formula & symmetry & case & method & surface energy [J m-2] \\
\hline
Pd5AgHg2 & I4/mmm & (112) surface & r2SCAN & 1.33 \\
orthorhombic ZnMnS$_{2}$ (120) & Pmc2$_{1}$ & - & r2SCAN & 0.53 \\
Sb12SiO20 & I23 & (301) surface & r2SCAN & 0.35 \\
Ir6Zn2B & Fm-3m & (331) surface & r2SCAN & 2.21 \\